Formula	Case	Method	Remark	(+2/+1) charge transition level above the VBM of GaN [eV]
O vacancy near the interface of SiO2 on the polar faces of GaN	SiO2/GaN interface #2 (N-polar, (000-1)), 1.4 Å on the amorphous SiO2 side	r2SCAN	one site in one model; one charge is only metastable; includes a wider rearrangement of the stack; the same calculation in HSE06 missed its lab check	3.08